Calculations on FePtNi14 [Amm2] ((100)-plane biaxial strain: -2.25%) with r2SCAN meta-GGA yield a density of states within about 0.4 eV of the Fermi energy of 1.028 states/eV per atom, an electron spin polarization in an energy window around E_F of -73.38 %, a max. atomic spin moment m_s of 3.147 μ_B, a total energy per atom referenced to zero strain of 17.20 meV per atom and a mean biaxial stress (tension positive) of -11.55 GPa.
Calculations on ordered In0.5Ga0.5Se [P4/mmm] with HSE06 hybrid DFT yield a density of states within about 0.4 eV of the Fermi energy of 0.329 states/eV per atom.
With DFT (PBEsol), we obtain for Nb2WCo5Ni4 [Pmm2] a density of states within about 0.4 eV of the Fermi energy of 0.648 states/eV per atom and an electron spin polarization in an energy window around E_F of -2.80 %.
With rev-vdW-DF2, we obtain for Pd8Si2Bi [C2/m] a density of states within about 0.4 eV of the Fermi energy of 0.405 states/eV per atom.
With DFT (PBEsol), we obtain for NbSi [Cmmm] a density of states within about 0.4 eV of the Fermi energy of 0.518 states/eV per atom.
With WC, we obtain for NbCoNiAl [F-43m] a density of states within about 0.4 eV of the Fermi energy of 0.936 states/eV per atom and an electron spin polarization in an energy window around E_F of -14.48 %.
Calculations on Sc2Ni2Ge3 [Cmcm] ((001)-plane biaxial strain: -1.5%) with HSE06 hybrid DFT yield a density of states within about 0.4 eV of the Fermi energy of 0.333 states/eV per atom.
With DFT-LDA, we obtain for Hf3TiTa4Si4 [Amm2] (-2% uniaxial strain along [010]) a density of states within about 0.4 eV of the Fermi energy of 0.505 states/eV per atom.
Calculations on HfTaNb2Ni4Si8 [I4mm] (ferromagnetic order) with HSEsol yield a density of states within about 0.4 eV of the Fermi energy of 0.236 states/eV per atom, an electron spin polarization in an energy window around E_F of -18.56 % and a max. atomic spin moment m_s of 0.571 μ_B.
Calculations on Nb4CrB6 [Cmmm] with MS0 yield a density of states within about 0.4 eV of the Fermi energy of 0.264 states/eV per atom, an electron spin polarization in an energy window around E_F of 18.28 % and a max. atomic spin moment m_s of 2.213 μ_B.
With DFT-LDA, we obtain for Ge4S5Te3 [P3m1] a density of states within about 0.4 eV of the Fermi energy of 0.388 states/eV per atom.
Calculations on niobium ditelluride [P63/mmc] ((0001)-plane biaxial strain: -1%) with HSE06+D3(BJ) yield a density of states within about 0.4 eV of the Fermi energy of 0.532 states/eV per atom.
Calculations on ordered Ta0.75Nb0.25Co2Ga [Pm-3m] (treated as non-magnetic) with r2SCAN meta-GGA yield a density of states within about 0.4 eV of the Fermi energy of 1.032 states/eV per atom.
With r2SCAN meta-GGA, we obtain for LaCo12 [I4/mmm] a density of states within about 0.4 eV of the Fermi energy of 0.990 states/eV per atom, an electron spin polarization in an energy window around E_F of -70.14 % and a max. atomic spin moment m_s of 1.964 μ_B.
With r2SCAN meta-GGA, we obtain for WAs [Cmcm] ((001)-plane biaxial strain: -3%) a density of states within about 0.4 eV of the Fermi energy of 0.558 states/eV per atom, a total energy per atom referenced to zero strain of 28.49 meV per atom and a mean biaxial stress (tension positive) of -9.017 GPa.
With optB86b-vdW, we obtain for Os2Au5Si [Pbam] (on the lattice of Fe2Au5Si) a density of states within about 0.4 eV of the Fermi energy of 0.652 states/eV per atom.
Calculations on ZrMo2S8 [C2/m] with HLE17 yield a density of states within about 0.4 eV of the Fermi energy of 0.214 states/eV per atom.
Calculations on HfZr7C4P [R3m] with DFT (PBEsol) yield a density of states within about 0.4 eV of the Fermi energy of 0.424 states/eV per atom, a Hill shear modulus of 89.90 GPa, a polycrystalline Young's modulus (Hill) of 222.1 GPa, a single-crystal elastic constant C11 of 316.0 GPa, a single-crystal elastic constant C12 of 74.01 GPa and a single-crystal elastic constant C13 of 73.13 GPa.
Calculations on Ag3AuIn8 [Ibam] with DFT (PBEsol) yield a density of states within about 0.4 eV of the Fermi energy of 0.358 states/eV per atom and a ΔE vs. P422 order of -0.907 meV per atom.
Calculations on Sc3Ti5C8 [R-3m] (in the unit cell of Sc3Ti5N8) with r2SCAN meta-GGA yield a density of states within about 0.4 eV of the Fermi energy of 0.327 states/eV per atom.
Calculations on Au2InPd7Sn2 [Cm] (in the unit cell of Au2AgPd7Sn2) with DFT (PBEsol) yield a density of states within about 0.4 eV of the Fermi energy of 0.427 states/eV per atom.
With DFT (PBEsol), we obtain for SrLaCu2Ge12 [I4/mmm] (+1% equibiaxial strain in (100), other strain components zero) a density of states within about 0.4 eV of the Fermi energy of 0.452 states/eV per atom, a total energy per atom referenced to zero strain of 1.398 meV per atom and a mean biaxial stress (tension positive) of 1.221 GPa.
Calculations on NbMoCo [P2/m] with vdW-DF3-opt1 yield a density of states within about 0.4 eV of the Fermi energy of 1.068 states/eV per atom.
Calculations on Zr8C4O [P-4m2] ((001)-plane biaxial strain: +1%) with r2SCAN meta-GGA yield a density of states within about 0.4 eV of the Fermi energy of 0.491 states/eV per atom, a total energy per atom referenced to zero strain of 3.625 meV per atom and a mean biaxial stress (tension positive) of 3.660 GPa.